## ScTeCl, 2D form, uniaxially strained by -1% along a shortest lattice vector
HSEsol results
electron affinity: 4.67 eV